CsAlI4 (Pnna) was studied in HSEsol, where its calculated least direct gap equals 4.33 eV, its calculated band gap with spin-orbit coupling equals 4.18 eV, its density equals 3.85 g/cm³ and its energy above competing phases equals 17 meV/atom.

Within HSE06 hybrid DFT, LuHCl2 (P6_3/mmc, #194) is found to have a calculated least direct gap of 5.62 eV and a density of 4.81 g/cm³.